{"formula": "MgCdZn3Te5", "sg": "Imm2", "xc": "rSCAN", "remark": "doubtful: it includes the strain energy of another functional's geometry", "E_form [eV per atom]": -0.64}
{"formula": "TaTi4Al5", "sg": "P4/mmm", "xc": "GGA-PBEsol", "E_form [eV per atom]": -0.38}
{"formula": "MgLa2TiO6", "sg": "R-3", "xc": "SOGGA11", "remark": "doubtful: it includes the strain energy of another functional's geometry", "E_form [eV per atom]": -2.81}
{"formula": "Sr4SbTe2Cl", "sg": "I4/mmm", "xc": "SevenNet-0+D3(BJ) (machine-learned potential)", "E_form [eV per atom]": -1.68}